With SOGGA, we obtain for Al3InSe4 in Pm-3m a near-Fermi-level density of states (DOS, window half-width ≈ 0.4 eV) of 0.435 states/eV per atom, a maximum phonon frequency at Γ (simulation cell) of 191.3 cm-1 and a formation energy referenced to the Fm-3m phases of InSe and AlSe of 41.67 meV atom⁻¹.

Calculations on Y3Au3Ag3Al2Ga in Imm2 (+3.6% uniaxial strain along [001]) with rev-vdW-DF2 yield a near-Fermi-level density of states (DOS, window half-width ≈ 0.4 eV) of 0.376 states/eV per atom.

Calculations on V4CuRe3As4 in I4mm with HSEsol yield a near-Fermi-level density of states (DOS, window half-width ≈ 0.4 eV) of 0.335 states/eV per atom.

With DFT-LDA, we obtain for Hf3Te2 in I4/mmm a near-Fermi-level density of states (DOS, window half-width ≈ 0.4 eV) of 0.593 states/eV per atom.

Calculations on Co4Rh in I4/m with GAM yield a near-Fermi-level density of states (DOS, window half-width ≈ 0.4 eV) of 1.161 states/eV per atom, a near-E_F spin polarization of -74.70 % and a highest spin magnetic moment among all atomic sites of 1.926 μ_B.

Calculations on TaCu2 in I4/mmm with optPBE-vdW yield a near-Fermi-level density of states (DOS, window half-width ≈ 0.4 eV) of 0.743 states/eV per atom.

With optB88-vdW, we obtain for ZrPtSe2Te2 in C2/m a near-Fermi-level density of states (DOS, window half-width ≈ 0.4 eV) of 0.282 states/eV per atom.

Calculations on NbMo2W in P4/mmm with TM yield a near-Fermi-level density of states (DOS, window half-width ≈ 0.4 eV) of 0.491 states/eV per atom and a formation energy referenced to the P4/mmm phases of NbW3 and NbMo3 of -23.58 meV atom⁻¹.